First-principles data

Br5RbTl4 in Immm, no. 71
functional: r2SCAN+rVV10
valence-band separation E_v1 − E_v2: 0.21 eV

Pt4Sb4Ti2Zr in I-42m, no. 121
functional: DFT-r2SCAN
valence-band separation E_v1 − E_v2: 0.00 eV

FLiNb2O6Sr in I-4m2, no. 119
functional: DFT-r2SCAN
valence-band separation E_v1 − E_v2: 0.03 eV

AgO8RbS2 in P-1, no. 2
functional: DFT-r2SCAN
valence-band separation E_v1 − E_v2: 0.04 eV

CuAu-ordered copper aluminum selenide
functional: r2SCAN+rVV10
valence-band separation E_v1 − E_v2: 0.00 eV

sillenite Bi12GeO20
functional: DFT-r2SCAN
valence-band separation E_v1 − E_v2: 0.00 eV

BiO8Pa2Pm in Pmmm, no. 47
functional: DFT-r2SCAN
valence-band separation E_v1 − E_v2: 1.24 eV

Li6O7Pb2 in P-1, no. 2
functional: DFT-r2SCAN
valence-band separation E_v1 − E_v2: 0.01 eV

AuInSe2 in P-421m
functional: r2SCAN+rVV10
valence-band separation E_v1 − E_v2: 0.00 eV

C15H13Br2ClN2O3 in P-1
functional: r2SCAN+rVV10
valence-band separation E_v1 − E_v2: 0.03 eV

CoSi3P3 in P21
functional: DFT-r2SCAN
valence-band separation E_v1 − E_v2: 0.00 eV

GaMg2N4Sb in Pmn2_1, no. 31
functional: DFT-r2SCAN
valence-band separation E_v1 − E_v2: 0.02 eV